Compound & Case & Method & net spin magnetisation per cell [μB] & Highest spin magnetic moment among all atomic sites [μB] \\
\hline
tetragonal strontium titanium trioxide & nitrogen at the oxygen position (6-fold site), 4.17% N-doped & LAK & 1 & 0.480 \\